DFT results

HSE06 on r²SCAN geometries run on InGaZnO4 (amorphous, low density, 4.75 g/cm³), O atom (bonded to 2 Ga and 1 Zn at 1.84 to 1.95 Å), pristine structure from quench run 6 (remark: such values missed their lab check; a learned potential made the glass) finished: quadrupole coupling C_Q of ¹⁷O = 4.94 MHz